DFT results

| Compound | Space group | Theory | Remark | Formation energy per atom [eV/atom] |
|---|---|---|---|---|
| LiBC | P-6m2 | mBEEF | - | -0.48 |
| Tl2PbGeBr6 | R3 | MS0 | doubtful: it includes the strain energy of another functional's geometry | -0.83 |
| Y10ZnIn | I4/mmm | TM | doubtful: it includes the strain energy of another functional's geometry | -0.12 |
| RuPtGeSi | Pmc2_1 | r²SCAN | - | -0.54 |